First-principles data

GFN1-xTB (tight binding) gives InGaN₂ (space group P4̄m2, no. 115) (+3.6% shear, axes [110] and [001]) a minimum optical phonon frequency ω_min at the Γ point (imaginary modes negative) of 103.0 cm⁻¹. DFT-PBE gives TaNb₃As₂P₂ (space group Cm, no. 8) (under uniaxial strain of -2.4% in the [010] direction, other dimensions fixed) a minimum optical phonon frequency ω_min at the Γ point (imaginary modes negative) of 127.0 cm⁻¹. PET-OMat-S (machine-learned potential) predicts that CaSi₆N₈ (space group Imm2, no. 44) has a minimum optical phonon frequency ω_min at the Γ point (imaginary modes negative) of -65.39 cm⁻¹. MACE-MPA-0+D3(BJ) (machine-learned potential) gives aktashite (Cu₆Hg₃As₄S₁₂) a minimum optical phonon frequency ω_min at the Γ point (imaginary modes negative) of 35.11 cm⁻¹. r²SCAN+rVV10 predicts that NbSnS₄ (space group P3̄m1, no. 164) has a minimum optical phonon frequency ω_min at the Γ point (imaginary modes negative) of 30.13 cm⁻¹. Stillinger-Weber (force field) predicts that Hg₂SSe (space group P3m1, no. 156) (under biaxial strain of -1.5% in the (0001) plane) has a minimum optical phonon frequency ω_min at the Γ point (imaginary modes negative) of 49.89 cm⁻¹. DFT-PBEsol predicts that NiAl₂ (space group Immm, no. 71) (under biaxial strain of -1.6% in the (001) plane) has a minimum optical phonon frequency ω_min at the Γ point (imaginary modes negative) of 215.4 cm⁻¹. CHGNet 0.3.0 (machine-learned potential) predicts that L10 PdFe (remark: doubtful: it relaxed to a cell whose proportions differ from the given one's by over 8%) has a minimum optical phonon frequency ω_min at the Γ point (imaginary modes negative) of 78.00 cm⁻¹. DFT-PBEsol gives InGa₄Sb₅ (space group I4̄, no. 82) a minimum optical phonon frequency ω_min at the Γ point (imaginary modes negative) of 59.69 cm⁻¹. PET-OMat-S (machine-learned potential) predicts that PtPd₂NiSi₂ (space group P4̄m2, no. 115) has a minimum optical phonon frequency ω_min at the Γ point (imaginary modes negative) of 104.8 cm⁻¹. MACE-MPA-0 (machine-learned potential) gives SnSiO₄ (space group P2, no. 3) a minimum optical phonon frequency ω_min at the Γ point (imaginary modes negative) of 42.34 cm⁻¹. SevenNet-0 (machine-learned potential) predicts that Ba₃Ca₃InBiO₂ (space group P4̄m2, no. 115) has a minimum optical phonon frequency ω_min at the Γ point (imaginary modes negative) of -45.52 cm⁻¹.